DFT results

Q: What does ωB97M-V/SMD//B3LYP-D4 give for the third transition state in the aqueous cleavage of the Si-O bond of Si(OH)3-OSiH3 (a cluster model of SiO2) by water (helped by acetic acid) (3 further explicit waters, etchant at 1 mol/L, associative path; at this point: H transfer)?
A: The WBI of the Si–O bond to the leaving group is 0.43, the net atomic charge of the silicon centre from intrinsic atomic orbitals is 1.87 e and the leaving O atom charge (IAO) is -0.90 e.

Task: estimate the ωB97M-V/SMD//B3LYP-D4 result for the second transition state in the aqueous cleavage of the Si-O bond of Si(OH)2F-OSi(OH)3 (a cluster model of SiO2) by OH⁻ (no further explicit waters, etchant at 1 mol/L, associative path; at this point: Si-O breaks).
Answer: WBI of the Si–O bond to the leaving group 0.17, net atomic charge of the silicon centre from intrinsic atomic orbitals 1.96 e and leaving O atom charge (IAO) -1.12 e